Computed values

## Au$_{2}$Ni$_{6}$NS [R$\bar{3}$m]
DFT (r2SCAN) results
electric field gradient V$_{zz}$ at Au: 3.11 ×10²¹ V/m²
EFG asymmetry parameter η at the Au site: 0.00

## Al$_{2}$AuPdLa [P4/nmm]
DFT (r2SCAN) results
electric field gradient V$_{zz}$ at Au: 6.03 ×10²¹ V/m²
EFG asymmetry parameter η at the Au site: 0.00
magnitude of e²qQ/h at the Au site: 79.7 MHz
highest Au NQR frequency: 39.9 MHz